First-principles data

Task: estimate the DFT (LDA) result for In3Sn2 (P-3m1, no. 164).
Answer: average DOS within approximately ±0.2 eV of the Fermi level 0.463 states/eV per atom, Voigt–Reuss–Hill shear modulus 5.81 GPa, VRH Young's modulus 16.75 GPa, elastic constant C11 51.69 GPa, elastic constant C12 46.13 GPa and elastic constant C13 43.74 GPa

Task: estimate the SG4 result for Mg2Sc2Cu3Zn (P-4m2) (on the lattice of Mg2Sc2Au3Zn).
Answer: average DOS within approximately ±0.2 eV of the Fermi level 0.691 states/eV per atom

Q: What does DFT-HSE06 give for N4Ru3W (Pmm2, no. 25)?
A: The average DOS within approximately ±0.2 eV of the Fermi level is 0.436 states/eV per atom.

Q: What does r2SCAN-L give for KNiF2Cl2 (P4/mmm) (on the lattice of KTiF2Cl2)?
A: The average DOS within approximately ±0.2 eV of the Fermi level is 0.248 states/eV per atom.

Task: estimate the WC result for RuY (Pm-3m, no. 221).
Answer: average DOS within approximately ±0.2 eV of the Fermi level 0.970 states/eV per atom, average band velocity magnitude at E_F 5.119 10⁵ m/s, isotropically averaged Drude plasma energy 6.874 eV and direction-averaged resistivity scaling figure of merit (ρ_0λ) 7.601 10⁻¹⁶ Ω m²

Q: What does SCAN give for AlPd3 (P63/mmc, no. 194) (fixed Ag3Al cell)?
A: The average DOS within approximately ±0.2 eV of the Fermi level is 0.855 states/eV per atom.

Task: estimate the DFT-r2SCAN result for BiLuO2Y (I4mm, no. 107).
Answer: average DOS within approximately ±0.2 eV of the Fermi level 0.114 states/eV per atom

Q: What does optB88-vdW give for SnSi2 (Imma) (-0.75% biaxial strain in the (001) plane)?
A: The average DOS within approximately ±0.2 eV of the Fermi level is 0.119 states/eV per atom.

Task: estimate the BEEF-vdW result for C3SiTa2Zr2 (Imm2, no. 44).
Answer: average DOS within approximately ±0.2 eV of the Fermi level 0.283 states/eV per atom

Q: What does DFT (LDA) give for CMn2 (I4/mcm, no. 140)?
A: The average DOS within approximately ±0.2 eV of the Fermi level is 1.266 states/eV per atom, the spin polarization around the Fermi energy is 3.00 % and the maximum local spin moment is 0.252 μ_B.

Task: estimate the DFT-PBEsol result for SrCu3Si2 (P6/mmm) (on the lattice of SrPt3Si2).
Answer: average DOS within approximately ±0.2 eV of the Fermi level 0.425 states/eV per atom, isotropically averaged Drude plasma energy 5.720 eV, unscreened plasma energy in the basal plane 5.100 eV, c-axis Drude plasma frequency 6.793 eV, direction-averaged resistivity scaling figure of merit (ρ_0λ) 11.00 10⁻¹⁶ Ω m² and ab-plane ρ × λ 12.82 10⁻¹⁶ Ω m²

Task: estimate the OFR2 result for NSnZr2 (R3m, no. 160).
Answer: average DOS within approximately ±0.2 eV of the Fermi level 0.384 states/eV per atom and average band velocity magnitude at E_F 6.201 10⁵ m/s